1. amorphous SiO2 with 4.1 OH per 100 Å² of surface, reaction O-H* + Mo(C6H6)2 → O-Mo(C6H6)(C6H6·H)* at a full inhibitor layer of (dimethylamino)trimethylsilane (bound by SiMe3(NMe2) + H* → SiC3H9* + C2H7N; 2.8 per nm²), less one molecule per cell,, supercell area 1.45 nm², p_gas = 10 Pa: transition-state theory on HSE06-D3(BJ)//r2SCAN+rVV10 (remark: not checked against measurements; one patch of a glass that a learned potential made; the slab has a lower form; with estimated vibrations) Arrhenius parameter Ea for the rate constant from the adsorbed state at 250 °C 2.26 eV, log10 of the first-order rate constant for reaction of the adsorbed species, in s⁻¹, at 250 °C -9.8, log10(k_rev/s⁻¹) at 250 °C 1.4